DFT results

| crystal | space group | system | functional | result |
|---|---|---|---|---|
| W₅Mo₅Ge₆ | #1 | V_Ge× (next to 5 Mo and 5 W), 32-atom cell | HSE06 | electronic DOS in a window of about ±0.4 eV centered on the Fermi energy 0.436 states/eV per atom |
| LiZrMn₂Se₆ | #164 | Zrᵢ×, 30-atom cell | rVV10 | electronic DOS in a window of about ±0.4 eV centered on the Fermi energy 0.583 states/eV per atom; spin polarization near EF 6.03 %; net μ_spin per cell 20.77 μ_B; maximum local spin moment 3.945 μ_B |
| RuNbO₄ | #166 | Nb_Ru×, 24-atom cell | MS-B86bl | electronic DOS in a window of about ±0.4 eV centered on the Fermi energy 0.713 states/eV per atom |
| Ni₅Ge₃ | #193 | Si_Ge, 1 in 12 | SOGGA | electronic DOS in a window of about ±0.4 eV centered on the Fermi energy 0.416 states/eV per atom |
| MgZnGaAl₂ | #107 | Hg_Al, 1 in 10 | PBEsol | electronic DOS in a window of about ±0.4 eV centered on the Fermi energy 0.243 states/eV per atom |
| BaIrGa₆ | #123 | K_Ba, 1 in 4 | HSE06 | electronic DOS in a window of about ±0.4 eV centered on the Fermi energy 0.327 states/eV per atom |
| Hf₅S₂Se₆Te₂ | #156 | Oᵢ×, 45-atom cell | r2SCAN+D3(BJ)-ATM | electronic DOS in a window of about ±0.4 eV centered on the Fermi energy 0.167 states/eV per atom |
| TiMo₃ | #65 | V_Mo× (next to 6 Mo and 2 Ti), 36-atom cell | r2SCAN+rVV10 | electronic DOS in a window of about ±0.4 eV centered on the Fermi energy 0.881 states/eV per atom |